Calculated properties

LAK on r2SCAN geometries gives an O atom (bonded to 3 Ga; 3.17 Å from the defect) at an O vacancy (charge 0; the missing O was bonded to 1 In and 2 Ga; nearest metals Ga at 1.3 Å, Ga at 1.4 Å, In at 2.6 Å, Ga at 3.3 Å and In at 3.7 Å) in amorphous In-Ga mixed oxide with a molar In-to-Ga ratio of 1:5 (remark: such values missed their lab check; a learned potential made the glass) a quadrupole coupling C_Q of ¹⁷O of 2.79 MHz. LAK on r2SCAN geometries gives an O atom (bonded to 4 Zn; to 5 Zn without the defect; 3.02 Å from the defect) at an O vacancy with one H 2.6 Å away (charge -1; as H on metal; the missing O was bonded to 1 Ga and 2 Zn; the metals nearest to the vacant site are Zn at 1.4 Å, Zn at 1.5 Å, Zn at 1.8 Å, Ga at 2.5 Å and Zn at 2.9 Å) in amorphous Ga-Zn mixed oxide with a molar Ga-to-Zn ratio of 1:5 (remark: such values missed their lab check; a learned potential made the glass; it may ionize in a larger cell; metals trap two of the electrons, and in HSE06 such forms are almost never as stable as charge +1; the sign means little, as η is near 1) a quadrupole coupling C_Q of ¹⁷O of -2.69 MHz. LAK on r2SCAN geometries gives an O atom (bonded to 2 In and 1 Zn; to 2 In and 2 Zn without the defect; 1.73 Å from the defect) at interstitial H (charge -1; as a hydroxyl; nearest metals Zn at 2.2 Å, Zn at 2.4 Å, Zn at 2.5 Å, In at 3.0 Å and In at 3.1 Å) in amorphous In-Ga-Zn oxide (In:Ga:Zn = 3:2:1) (remark: such values missed their lab check; a learned potential made the glass; the structure isn't a minimum in HSE06; it may ionize in a larger cell; metals trap two of the electrons, and in HSE06 such forms are almost never as stable as charge +1) a quadrupole coupling C_Q of ¹⁷O of 2.42 MHz. HSE06 on r2SCAN geometries predicts that an O atom (bonded to 3 In and 1 Ga at 1.92 to 2.38 Å) in amorphous indium gallium zinc oxide with an atomic ratio of In:Ga:Zn = 1:2:1 (sample 8, generated by quenching, no defect introduced) (remark: such values missed their lab check; a learned potential made the glass) has a quadrupole coupling C_Q of ¹⁷O of 1.64 MHz. r2SCAN predicts that an O atom (bonded to 2 In and 1 Zn at 1.95 to 2.11 Å) in amorphous indium gallium zinc oxide with an atomic ratio of In:Ga:Zn = 5:1:6 (sample 6, generated by quenching, no defect introduced) (remark: such values missed their lab check; a learned potential made the glass) has a quadrupole coupling C_Q of ¹⁷O of -5.09 MHz and a field-gradient asymmetry η of 0.87. r2SCAN gives an O atom (bonded to 2 In and 2 Ga; 3.13 Å from the defect) at an O vacancy holding one H (charge -1; as H on metal; the missing O was bonded to 3 In; nearest metals In at 1.7 Å, In at 1.7 Å, In at 2.2 Å, Zn at 3.1 Å and Zn at 3.3 Å) in amorphous InGaZnO4 with a low mass density of 4.75 g cm⁻³ (remark: such values missed their lab check; a learned potential made the glass; it may ionize in a larger cell; metals trap two of the electrons, and in HSE06 such forms are almost never as stable as charge +1) a quadrupole coupling C_Q of ¹⁷O of 2.04 MHz and a field-gradient asymmetry η of 0.69. LAK on r2SCAN geometries gives an O atom (bonded to 1 Ga and 3 Zn; 2.70 Å from the defect) at interstitial H (charge -1; as H on metal; nearest metals Zn at 1.6 Å, Zn at 2.0 Å, Zn at 2.7 Å, Zn at 2.9 Å and Zn at 3.0 Å) in amorphous Ga-Zn mixed oxide with a molar Ga-to-Zn ratio of 1:2 (remark: such values missed their lab check; a learned potential made the glass; usually not the lowest form at this charge; includes a lasting rearrangement of the glass) a quadrupole coupling C_Q of ¹⁷O of -2.98 MHz. HSE06 on r2SCAN geometries gives an O atom (bonded to 2 In and 1 Ga at 1.80 to 2.20 Å) in amorphous In-Ga mixed oxide with a molar In-to-Ga ratio of 1:2 (sample 7, generated by quenching, no defect introduced) (remark: such values missed their lab check; a learned potential made the glass) a quadrupole coupling C_Q of ¹⁷O of 5.59 MHz. HSE06 on r2SCAN geometries gives an O atom (bonded to 2 Ga and 1 Zn; to 1 Ga and 2 Zn without the defect; 1.81 Å from the defect) at an O vacancy with one H 2.8 Å away (charge -1; as H on metal; the missing O was bonded to 2 Ga and 1 Zn; the metals nearest to the vacant site are Ga at 1.5 Å, Zn at 1.9 Å, Ga at 2.1 Å, Zn at 3.3 Å and Ga at 3.4 Å) in amorphous Ga-Zn oxide (Ga:Zn = 1:1) (remark: such values missed their lab check; a learned potential made the glass; metals trap two of the electrons) a quadrupole coupling C_Q of ¹⁷O of 4.69 MHz. r2SCAN predicts that an O atom (bonded to 1 In, 2 Ga and 1 Zn at 1.89 to 2.33 Å) in amorphous indium gallium zinc oxide with an atomic ratio of In:Ga:Zn = 2:3:1 (sample 4, generated by quenching, no defect introduced) (remark: such values missed their lab check; a learned potential made the glass) has a quadrupole coupling C_Q of ¹⁷O of -2.81 MHz and a field-gradient asymmetry η of 0.81. r2SCAN gives an O atom (bonded to 1 In, 2 Ga and 1 Zn; 3.03 Å from the defect) at an O vacancy holding one H (charge -1; as H on metal; the missing O was bonded to 2 Ga and 1 Zn; nearest metals Ga at 1.7 Å, Zn at 1.9 Å, Ga at 2.5 Å, Zn at 3.2 Å and Ga at 3.3 Å) in amorphous indium gallium zinc oxide with an atomic ratio of In:Ga:Zn = 1:3:6 (remark: such values missed their lab check; a learned potential made the glass; it may ionize in a larger cell; metals trap two of the electrons, and in HSE06 such forms are almost never as stable as charge +1) a quadrupole coupling C_Q of ¹⁷O of -4.17 MHz and a field-gradient asymmetry η of 0.80. LAK on r2SCAN geometries gives an O atom (bonded to 3 Ga; 2.75 Å from the defect) at an O vacancy holding two H (charge +2; as one H on metal and a hydroxyl; the missing O was bonded to 3 Ga; nearest metals Ga at 1.6 Å, Ga at 2.6 Å, Ga at 3.0 Å, Ga at 3.3 Å and Ga at 3.3 Å) in amorphous Ga-Zn mixed oxide with a molar Ga-to-Zn ratio of 5:1 (remark: such values missed their lab check; a learned potential made the glass) a quadrupole coupling C_Q of ¹⁷O of 5.92 MHz.